| crystal | symmetry | case | functional | remark | result |
|---|---|---|---|---|---|
| Si(100)-(2×1), with one H on each dimer atom | - | reaction Si-H* + BCl3 → Si-Cl* + BHCl2 (ligand's swap with surface hydrogen), 1.18 nm² cell | r²SCAN+rVV10 | - | post-reaction bond distance R(Si-Cl) of the newly formed bond 2.08 Å |
| 2H-WS2 | P63/mmc | Cl on S's site next to Ta on W's site, 2H polytype, at the measured lattice, charge 0 | DFT-r2SCAN | - | q_Bader(S) for one atom 2.5 Å from the defect center -0.75 e; average Bader charge of 2 S atoms 2.6 Å from the defect center -0.75 e; average Bader charge of 2 W atoms 2.6 Å from the defect center 1.31 e; average Bader charge of 3 S atoms 3.4 Å from the defect center -0.71 e; average Bader charge of 2 W atoms 3.4 Å from the defect center 1.33 e; average Bader charge of 2 S atoms 4.1 Å from the defect center -0.68 e |
| α-cristobalite SiO₂ (101) with silanol number α_OH = 4.9 nm⁻² (single silanols) | - | O atom (in C4H10GaO3; bonded to 2 O) of the adsorbed product of the step O-GaEt2* + O3 → O-GaEt(CH2CH2-OOOH)* (earlier: GaEt3 binds at O-H and loses Et as C2H6), surface coverage 0.61 nm⁻² | PBEsol ΔSCF on r²SCAN+rVV10 geometries | not checked against measurements; the product may have lower forms; less sure, as electrons probably drifted into a level that the hole pulls down | core-level O 1s binding-energy shift relative to O bonded to 2 O in gaseous O₃ -6.80 eV |
| amorphous Ga-Zn oxide (Ga:Zn = 1:5) | - | Ga atom (bonded to 5 O; 3.85 Å from the defect) at interstitial H (charge -1; as H on metal; nearest metals Zn at 1.6 Å, Zn at 1.7 Å, Zn at 2.5 Å, Zn at 3.0 Å and Ga at 3.0 Å) | DFT-r2SCAN | not checked against measurements; a learned potential made the glass; usually not the lowest form at this charge; includes a lasting rearrangement of the glass; without the cell's charged background, about 0.2 eV higher per unit of positive charge; with the core hole its sign may differ | initial-state Ga 1s core-level binding energy shift relative to the Ga average in the defect-free film 0.12 eV; Ga 1s BE shift (initial state only, same atom, defective minus pristine) -0.10 eV |
| amorphous In-Zn-O with In:Zn = 1:1 | - | O atom (of a hydroxyl; neighbours Zn at 2.03 Å (which has 5 O), In at 2.27 Å (6 O), In at 2.36 Å (5 O); H at 0.984 Å; 0.98 Å from the defect) at interstitial H (charge +1; as a hydroxyl; nearest metals Zn at 2.5 Å, Zn at 2.6 Å, Zn at 2.6 Å, In at 2.6 Å and In at 2.8 Å) | HSE06 ΔSCF on r²SCAN geometries | a learned potential made the glass; without the cell's charged background, about 0.2 eV higher per unit of positive charge | O 1s chemical shift in binding energy, referenced to the average of all O sites in the defect-free film 1.20 eV |
| monoclinic zirconium oxide | - | Y_Zr-Si_Zr associate, charge 0, spin 1/2, about C1 symmetry, nucleus: Zr with 7 O at 2.05 to 2.31 Å, 2.12 Å from the atom with the most spin | DFT-HSE06 | a lower, rearranged state exists | C_Q(⁹¹Zr) -29.3 MHz; asymmetry parameter of the electric-field-gradient (EFG) tensor 0.53; Voronoi spin population of the atom -0.016 electrons; site-projected net spin of s character (PAW sphere) -0.003 electrons; d-projected spin magnetization within the atom's PAW sphere -0.012 electrons |
| Ag(C₂H₂N₃)(H₂O)(aq) + C₂H₂N₃⁻ = Ag(C₂H₂N₃)₂⁻ + H₂O | - | ligand, in any protonation state: 1,2,4-triazole | LC-ωPBE-D3(BJ)/SMD//B3LYP-D4 with no outer waters | the same calculation in ωB97M-V/SMD missed its lab check; the method's mean absolute error on like measurements is 10.4 log units | log K for binding at 25 °C 10.7 |
| the reaction SiH4* + F* → SiH3* + HF* on Si-terminated NbSi2(10-12) precovered with 16.3 F per nm² | - | 1.53 nm² cell | harmonic transition-state theory on rev-vdW-DF2 | this method missed its lab check on clean surfaces' barriers; the surface itself rearranges; the layer rearranges into a higher form than its reference, and a lower one may exist; the layer has a lower arrangement that the search missed; may include a further rebuilding of the surface; only an estimate, as no saddle converged | lg(k_rev/s⁻¹) at 300 °C, site-normalised, unit coverages 2.0 |